Calculated properties

We ran RPBE on hexagonal ZrCl3 (space group No. 193) and found that its spin moment of Zr is 0.00 μB.